Simulation summary

A surface W atom (bonded to 10 W, and to In of the adsorbate; level with the adsorbate-free surface's top heavy atom; one of 4 alike) beside reacted InMe3 (split into CH3In (on W) and 2 × CH3 (on W)) on bare W(110) (coverage 0.88 per nm²) was studied in RPBE ΔSCF on r²SCAN+rVV10 geometries (remark: its lab check passed, but had no case like this; other products may be lower), where its BE(W 4f7/2) relative to the Fermi edge with single-line experimental calibration equals 31.02 eV and its W 4f7/2 chemical shift referenced to the substrate's own W 4f7/2 line equals -0.37 eV.
A W atom (bonded to 1 O at 2.08 Å and 9 W at 2.58 to 3.21 Å; in the electrode's outer plane) in a stack of W(110)/amorphous Al2O3/W(110) with an excess of 6.2 O atoms nm⁻² was studied in PBEsol ΔSCF on r²SCAN geometries (remark: atoms' shifts narrowly missed their lab check; one small model of the interface; the stack has a lower, rebuilt form), where its W 4f7/2 XPS peak position in binding energy (EF = 0, calibrated to one measured peak) equals 30.97 eV, its W 4f core-level shift relative to the mean binding energy inside the electrode equals -0.19 eV, its initial-state W 4f binding-energy shift with respect to the average line position in the electrode interior equals -0.13 eV and its W 4f BE shift due to final-state effects, relative to the mean BE inside the electrode equals -0.06 eV.